DFT results

r2SCAN gives SnF2 [P4/nmm] a net magnetization of 0.00 μB/atom.
r2SCAN gives Sc2Rh3In [P4/mmm] a net magnetization of 0.00 μB/atom.
r2SCAN gives Li2Ni6Sn7 [P3m1] a net magnetization of 0.00 μB/atom.
PBE gives LiThB [P-62m] a net magnetization of 0.00 μB/atom.
r2SCAN+rVV10 predicts that Sn5C6Te3 [P3m1] has a net magnetization of 0.00 μB/atom.
PBEsol predicts that CaPd2Zn3 [P6/mmm] has a net magnetization of 0.00 μB/atom.
r2SCAN gives Cs3Sn2Sb2Br [Fmmm] a net magnetization of 0.00 μB/atom.
r2SCAN+rVV10 predicts that CdTi2Si2N5 [R-3m] has a net magnetization of 0.00 μB/atom.
r2SCAN predicts that Mo2Tc3Ag3Zn4 [P4/mmm] has a net magnetization of 0.00 μB/atom.
PBEsol gives LiYPd2P2 [P6_3/mmc] a net magnetization of 0.00 μB/atom.
r2SCAN gives YbSnAs [P4/nmm] (remark: the magnetic order is undecided) a net magnetization of 0.00 μB/atom.
r2SCAN+rVV10 gives Cs2CrSnBr6 [P4/mmm] (remark: the magnetic order is undecided) a net magnetization of 0.40 μB/atom.
r2SCAN predicts that Cs2Nb3TcO12 [P2_13] has a net magnetization of 0.00 μB/atom.
r2SCAN+rVV10 predicts that Ba(SeH)I [P212121] has a net magnetization of 0.00 μB/atom.
r2SCAN+D4 gives Ti3Ta2S7 [P3m1] (remark: the magnetic order is undecided) a net magnetization of 0.17 μB/atom.
r2SCAN gives CaNiAsH2 [P-6m2] a net magnetization of 0.00 μB/atom.
r2SCAN+rVV10 predicts that KGe5As5P2 [P21/c] has a net magnetization of 0.00 μB/atom.
r2SCAN gives Sc5Pt2 [Ibam] a net magnetization of 0.00 μB/atom.
r2SCAN predicts that Ca3Ga2Si3O12 [Ia-3d] has a net magnetization of 0.00 μB/atom.
r2SCAN predicts that Sm3Ga5HfO14 [P1] (remark: 4f moments left out) has a net magnetization of 0.00 μB/atom.
r2SCAN+U predicts that GeWO4 [C2/m] has a net magnetization of 0.00 μB/atom.
r2SCAN gives ScMgH4 [R-3m] a net magnetization of 0.00 μB/atom.
r2SCAN+rVV10 gives VO(OH)2 [Ima2] a net magnetization of 0.00 μB/atom.
r2SCAN+rVV10 predicts that TlNbOF4 [Ama2] has a net magnetization of 0.00 μB/atom.